Computed values

Ni7Ge8 (P2/m, No. 10)
functional: DFT-r2SCAN
450 nm reflectance: 47 %
550 nm reflectance: 55 %
633 nm reflectance: 58 %
650 nm reflectance: 58 %

Tl2CuF4 (I4/mmm)
functional: r2SCAN+U
average Bader volume of Tl: 28.4 Å^3
average Bader volume of Cu: 8.4 Å^3
average Bader volume of F: 13.3 Å^3